Simulation summary

At the r2SCAN+rVV10 level, Er$_{2}$HfS$_{5}$ [Pnma] shows a volume per atom of 19.6 Å3/atom.